Calculations on P migration by the interstitial mechanism in MoSi2 (space group I4/mmm) (on the way P takes a site of Si and pushes that atom out, at the highest saddle for diffusion in three dimensions, P next to 2 Si and 4 Mo, host Si displaced off the lattice sites) with DFT (r2SCAN) (remark: rough, from a coarse k-mesh) yield an Ω_rel of 24.4 Å3.